Calculated properties

BaGa2O3S in Imm2 / r2SCAN meta-GGA / net magnetic moment 0.0 μB/atom